DFT results

Calculations on AlGaMgO4 (space group Imma) (+2% biaxial strain in the (001) plane) with PBE yield a CBM effective mass of 0.32 m_0.